Pca2₁ ZrO2 with 6.25% Lu on cation sites, compensated by vacancies on 1.56% of O sites, no applied stress, one quasirandom Zr30Lu2O63 supercell, single-domain homogeneous reversal, Pbcm-mediated, O crossing from one side of the cation planes to the other / r2SCAN+rVV10 / average volume per cation in the transition-state structure: 33.31 Å^3 / calculated bandgap (at the transition state): 3.49 eV